Computed values

crystal; system; functional; shortest Sn-Sn bond length in the cluster [angstrom]; shortest distance to a surface Pt atom [angstrom]; qB(cluster) [e]; net Hirshfeld spin moment of the cluster [μB]; E_adh, frozen free-cluster reference (positive = bound) [eV]
Sn cluster with 6 atoms on Pt(111); lowest-energy flat-lying configuration; r²SCAN+rVV10; 3.17; 2.57; 3.80; 0.0; 19.40